Crystal	Space group	Case	Theory	Remark	Result
N on Si's site near the interface of SiO2 on Si(001) (model 2)	-	0.8 Å into the a-SiO₂ from interface 1	TASK	one site in one model; includes a wider rearrangement of the stack; its rebonding leaves an atom further out short of a bond; its depth differs with its charge; the same calculation in HSE06 missed its lab check	transition level above valence band of Si (+1/-1) 0.51 eV
Ta₃N₅ (amorphous)	-	reaction Ta-N + H2 → Ta-H + H-N of one molecule with one Ta-N bond, for a single typical 2.15 Å bond, target Ta 6-fold coordinated by N, leaving N 4-fold by Ta at 77°, 103° and 163° to the bond	PBE0-D3(BJ) on r²SCAN+rVV10 geometries	barely checked against measurements; a learned potential made the glass; probably about 0.2 eV too low, to judge by coupled cluster on molecules; the search is unsure in glasses with a metal; the attacked bond doesn't fully break	transition-state energy (relative to the free gas and the empty glass) 1.55 eV
amorphous Ta₂O₅ surface with OH at an areal density of 4.7 nm⁻²	-	C atom (in C5H16NSi, which has no bond to the surface; bonded to 3 H and N; C-N 1.49 Å) of reacted SiMe3(NMe2) (turned into C5H16NSi (with H from the slab, with no bond to the surface)), at a coverage of 0.79/nm²	PBEsol ΔSCF on r²SCAN+rVV10 geometries	not checked against measurements; one small patch, and a learned potential made the glass; the surface is metastable, as it has a lower form; other products may be lower	core-level C 1s binding-energy shift (relative to C bonded to 3 H and N in gaseous SiMe3(NMe2)) -0.20 eV
monoclinic O₂Zr	P2₁/c, No. 14	Pt_{Zr} center, charge -3, spin 1/2, about C1 symmetry, nucleus: Pt with 4 O at 2.02 to 2.33 Å and 1 Zr at 2.79 Å, part of the defect and with the most spin	HSE06	this charge is never the stable one	net spin on the atom (in its Voronoi cell) 0.642 electrons; net s spin on the atom (in its PAW sphere) 0.021 electrons; net p spin on the atom (in its PAW sphere) 0.003 electrons; net d spin on the atom (in its PAW sphere) 0.609 electrons
missing O atom near the interface of amorphous HfO₂ with amorphous SiO₂	-	0.3 Å into the amorphous SiO2 from interface 2, total charge +1, reaction: H in the O vacancy → the vacancy + H on a nearby anion	r²SCAN + harmonic transition-state theory	one path at one site in one model; only H's modes are counted, with one too many at the saddle; no tunnelling; not checked against measurements	kinetic isotope effect on the forward rate, hydrogen over deuterium (at 125 °C) 1.4; kinetic isotope effect on the forward rate, hydrogen over deuterium (at 400 °C) 1.2
Al₂Cu	I4/mcm, No. 140	randomly distributed substitutional Ar on Al sites, 2.9 defects per 100 lattice sites, i.e. 4% of the Al sublattice, static lattice, directionally averaged	PBEsol + Kubo-Greenwood	many defects may have changed form on relaxing	residual resistivity 27.8 μΩ cm; residual resistivity per defect concentration 9.7 μΩ cm per % of sites
the reaction Si3H8* → SiH3SiH2SiH2* + H* on Si-terminated C54-TiSi2(111) precovered with 8.8 Br per nm²	-	1.36 nm² cell	optB88-vdW//rev-vdW-DF2	the same calculation in rev-vdW-DF2 missed its lab check on clean surfaces' barriers; the layer has a lower arrangement that the search missed; the surface itself rearranges; counts from the reactant's rearranged layer; the top may be too high, as its layer is in a higher form than the reactant's; the search may have missed a lower arrangement of the layer; may include a further rebuilding of the surface; the layer is metastable	energy of the transition state relative to the gas-phase reactant 1.88 eV
conversion of HF and SiH(OH)(GeH₃)₂ to SiHF(GeH₃)₂ and H₂O in an aqueous medium	-	solutes in molecular (undissociated) form, 1 M in pure water, implicit solvation only	r²SCAN-D4/SMD//B3LYP-D4	checked against only a few measurements; the continuum hydrates HF too weakly	Gibbs energy of reaction at 25 °C -32.7 kJ/mol
a-Ga₂O₃	-	Ga atom (neighbours O at 1.85, 1.87 and 1.87 Å; H at 1.60 Å; nearest metal Ga at 3.08 Å; 1.6 Å from the defect) at an O vacancy holding two H (charge 0; as two H on metals; the missing O was bonded to 3 Ga; nearest metals Ga at 1.7 Å, Ga at 2.1 Å, Ga at 2.9 Å, Ga at 3.2 Å and Ga at 3.5 Å)	r2SCAN	such values missed their lab check; a learned potential made the glass; the sign means little, as η is near 1	quadrupole coupling C_Q of ⁷¹Ga 12.4 MHz; field-gradient asymmetry η 0.97
rutile TiO₂ with 1 Ti replaced by Sc and 1 by Sb in a supercell of 16 formula units	-	minimum-energy configuration among those tried, full stress relaxation, space group 42 (Fmm2)	DD-PBE0 on r²SCAN+rVV10 geometries	not checked against measurements; its symmetry isn't settled	calculated band gap 3.12 eV
amorphous indium gallium oxide with an atomic In:Ga ratio of 1:1	-	O atom (bonded to 2 In and 1 Ga; 2.29 Å from the defect) at an O vacancy holding two H (charge +2; as one H on metal and a hydroxyl; the missing O was bonded to 3 Ga; nearest metals Ga at 1.9 Å, Ga at 2.0 Å, Ga at 2.4 Å, In at 3.3 Å and Ga at 3.3 Å)	LAK on r²SCAN geometries	such values missed their lab check; a learned potential made the glass	quadrupole coupling C_Q of ¹⁷O -3.30 MHz
CH₃CH₂I* dissociation to C₂H₅* and I* on the Mo(110) surface with 2.3 preadsorbed EtCp ligands per nm²	-	lateral cell area: 1.75 nm²	RPBE//rev-vdW-DF2	the barrier may be too high, as the path starts above the reactants' lowest state; the barrier may be too low, as DFT didn't follow the whole path; any barrier to entering the layer is left out	energy of the transition state relative to the gas-phase reactant 1.10 eV
layered hexagonal AlN alloyed with Be and Sn (16.7% and 16.7% of the cation sublattice, respectively), flat layers imposed	-	fully relaxed, single Al₃₂Be₈Sn₈N₄₈ SQS	PBEsol	not checked against measurements	energy relative to the wurtzite phase 265.3 meV per formula unit
O-deficient, La-doped monoclinic ZrO₂ (P21/c), 12.5% of cation sites holding La and 3.12% of O sites empty for charge neutrality	-	epitaxially strained to the (001) plane of the polar phase at +2% biaxial strain, in its own lowest-energy orientation, single Zr₂₈La₄O₆₂ SQS	r2SCAN	not checked against measurements; the polar phase is strongly distorted	energy relative to the polar Pca21 film -37.1 meV per formula unit
Ta	Im3̄m, No. 229	step kink (step edge ∥ [11̄1]) on the (110) surface, kinked (13 11 4̄) surface without reconstruction, kink separation 9.5 Å, terraces of width 9.6 Å, 13-coordinate tantalum atom counting bonds up to 3.41 Å	PBEsol	-	outward displacement from the bulk site (normal to the vicinal surface) 0.15 Å; mean change in its bond lengths from the bulk 0.0 %; centre of its occupied d states (relative to the Fermi level) -1.76 eV
rutile GeO2	P42/mnm	Sb on Ge's site next to a vacancy of Ge, in its lowest form at each charge	HSEsol	not checked against measurements	relaxation volume (charge -3, Fermi level at the valence band top) 12.9 Å³; relaxation volume (charge -3, Fermi level at the conduction band bottom) -12.0 Å³; slope of the formation energy with tensile biaxial strain in the (001) plane (charge -3, Fermi level at the valence band top) -372 meV/%; slope of the formation energy with tensile strain under uniaxial stress along [100] (charge -3, Fermi level at the valence band top) -97 meV/%
(111)-oriented bixbyite In₂O₃ with a bare surface	-	O atom (bonded to H and C, and to In of the surface; donating an H bond to O) of intact adsorbed hexafluoroacetylacetone (enol), at a coverage of 0.56/nm²	r²SCAN ΔSCF on r²SCAN+rVV10 geometries	its lab check passed, but had no case like this	core-level O 1s binding energy (from the vacuum level of the adsorbate-free surface, calibrated to one measured line) 538.01 eV; core-level O 1s binding-energy shift (relative to the substrate's own line) 3.08 eV; initial-state part of the O 1s shift (relative to the substrate's own line) 1.59 eV; final-state (screening) part of the O 1s shift (relative to the substrate's own line) 1.49 eV
HF attack on a GeH₂(SiH₃)-SiH₃ cluster representing SiGe with Ge–Si bond rupture in aqueous medium	-	no added explicit water, 1 mol L⁻¹ etchant, direct reaction path bypassing any adduct	ωB97M-V/SMD//B3LYP-D4	this method missed its lab check; ωB97M-V's barriers for Ge and SiGe are far above those from measured etch rates	gas-phase electronic part of the Gibbs energy barrier at 25 °C 213.4 kJ/mol; continuum solvation part of the Gibbs energy barrier at 25 °C -43.5 kJ/mol; zero-point part of the Gibbs energy barrier at 25 °C -2.9 kJ/mol; thermal enthalpy part of the Gibbs energy barrier at 25 °C -1.5 kJ/mol; entropic (-TΔS) part of the Gibbs energy barrier at 25 °C 30.1 kJ/mol
bare WC(0001), ending in W	-	ordered monolayer of the amine C10H6F17N (R-NH2 → RNH2*, R = 1H,1H,2H,2H-perfluorodecyl), Γ = 2.28 molecules nm⁻², 1/cell	BEEF-vdW on rev-vdW-DF2 geometries	not checked against measurements	reaction energy per molecule (from the uncoated surface and the gas, negative if favourable) -1.75 eV; work function of the uncoated surface 5.09 eV
a 3-atom Ag cluster on bare RuAl(110)	-	lowest form found, unreacted with the surface	r²SCAN+rVV10	this method missed its lab check; the program warned about an electronic state; the slab's magnetism may be an artefact	binding energy per atom against isolated adatoms (positive if bound) 0.20 eV; energy to detach one atom as an isolated adatom 0.32 eV; energy per atom relative to the bulk metal 0.19 eV; binding energy per atom against free atoms (positive if bound) 2.98 eV
wurtzite AlN	P63mc	Ge on Al's site next to Hf on Al's site, charge -2, atom: Hf with 4 N at 2.01 to 2.29 Å and 1 Ge at 2.47 Å, part of the defect	HSE06 ΔSCF on r²SCAN geometries	such values missed their lab check, which had only other elements; the frozen core may make Hf's shifts 10 to 20% too large	core-level Hf 4f binding-energy shift (relative to Hf on Al's site at charge +1) -3.60 eV
CHf	Fm3̄m, No. 225	under uniaxial tension along [110], all other stress components relaxed	r2SCAN	past the first instability in r2SCAN	distance between the Hf-C neighbours that the load stretches most (at 17.5% tensile strain) 2.509 Å; distance between the Hf-C neighbours that the load stretches most (at 20% tensile strain) 2.539 Å; distance between the Hf-C neighbours that the load stretches most (at 22.5% tensile strain) 2.570 Å; distance between the Hf-C neighbours that the load stretches most (at 25% tensile strain) 2.600 Å; distance between the Hf-C neighbours that the load stretches most (at 27.5% tensile strain) 2.630 Å; distance between the Hf-C neighbours that the load stretches most (at 30% tensile strain) 2.661 Å
Rh	Fm3̄m, No. 225	(111) cleavage through a layer of substitutional La on Rh sites, La coverage 4.0 atoms nm⁻² or 1 per 4 primitive 1×1 cells, no net cell charge, cleavage through a 2.19 Å interlayer gap	r2SCAN	not checked against measurements; r2SCAN probably overstates the clean faces' magnetism	relaxed work of separation (both faces together) 2.58 J/m²
a 2-atom Zn cluster on bare GaN(10-10)	-	lowest form found, unreacted with the surface	r²SCAN+rVV10	this method missed its lab check	binding energy per atom against isolated adatoms (positive if bound) -0.02 eV; energy to detach one atom as an isolated adatom -0.05 eV; energy per atom relative to the bulk metal 0.51 eV; binding energy per atom against free atoms (positive if bound) 1.18 eV
amorphous indium gallium zinc oxide with an atomic ratio of In:Ga:Zn = 1:1:2	-	In atom (bonded to 6 O at 2.05 to 2.26 Å), melt-quench model no. 7, without defects	LAK on r²SCAN geometries	such values missed their lab check, which had only other elements; a learned potential made the glass	quadrupole coupling C_Q of ¹¹⁵In 189 MHz
CuAu-I ordered InGaAs2	P-4m2	Be on Ga's site next to a vacancy of As, In and Ga in alternate (001) planes (the real alloy is mostly random), charge 0, atom: As with 1 Be at 2.21 Å, 1 Ga at 2.46 Å and 2 In at 2.62 Å, 2.2 Å from the defect	PBEsol ΔSCF on r²SCAN geometries	such values missed their lab check; one k-point can split like atoms by about 0.3 eV	core-level As 3d binding-energy shift (relative to the perfect crystal) -0.18 eV
pristine (0001) facet of Ru	-	ordered monolayer of the thiol C6HF5S (R-SH → RS* + ½ H2, R = pentafluorophenyl), Γ = 3.17 molecules nm⁻², 2/cell	r²SCAN+rVV10 on rev-vdW-DF2 geometries	not checked against measurements	work function of the uncoated surface 5.17 eV
Ba-doped rock-salt CaO (1 Ba replacing Ca in 16 formula units)	-	stress-free, space group Im-3m	PBEsol	not checked against measurements	lowest zone-center optical phonon (32-atom cell, no LO-TO splitting) 106 cm-1; highest zone-center optical phonon (32-atom cell, no LO-TO splitting) 524 cm-1
amorphous gallium zinc oxide with an atomic Ga:Zn ratio of 5:1	-	O atom (bonded to 3 Ga; 2.76 Å from the defect) (the lower in coupling of 2 such) at an O vacancy holding one H (charge -1; as H on metal; the missing O was bonded to 3 Ga; nearest metals Ga at 1.6 Å, Ga at 2.1 Å, Ga at 2.2 Å, Zn at 3.2 Å and Ga at 3.6 Å)	HSE06 on r²SCAN geometries	such values missed their lab check; a learned potential made the glass; metals trap two of the electrons	quadrupole coupling C_Q of ¹⁷O 6.05 MHz
bare Ir(111)	-	band of the Mo-O stretch of O bonded to Ir and Mo (one mode per cell) at the reacting site after the step MoO2Cl* → MoO2* + Cl* (earlier: MoO2Cl2 dissociates at its bond to Cl), 1.0 nm² cell	PBEsol	such values missed their lab check in r2SCAN+rVV10; the product may have lower forms	harmonic wavenumber 756 cm-1
pristine copper (111) substrate	-	C atom (bonded to 3 H and N; one of 8 alike) of intact adsorbed Zr(NMe2)4, at a coverage of 0.67/nm²	PBEsol ΔSCF on r²SCAN+rVV10 geometries	its lab check passed, but had no case like this	core-level C 1s binding energy (from the Fermi level, calibrated to one measured line) 285.46 eV
Pt(cod)* → Pt(cyclo[CH₂CH₂CHCHCH₂CHCHCH])* + H* on Pt(111)	-	cod: 1,5-cyclooctadiene	harmonic transition-state theory on RPBE//rev-vdW-DF2	-	log10 of the forward rate constant in s⁻¹ (200 °C) -0.1; log10 of the forward rate constant in s⁻¹ (300 °C) 2.2; log10 of the forward rate constant in s⁻¹ (400 °C) 3.8; log10 of the backward rate constant in s⁻¹ (300 °C, per site at unit coverages) 9.2